Simulation summary

Formula	Symmetry	Case	Functional	Mean in-plane stress, positive in tension [GPa]
AgAu<sub>2</sub>Pb	Cmc2<sub>1</sub>, no. 36	biaxially strained by -1.5% in the (100) plane	DFT-PBEsol	-0.153
inverse Heusler Fe<sub>2</sub>CoSi	F-43m, no. 216	biaxially strained by +3% in the (001) plane	DFT-r2SCAN	7.160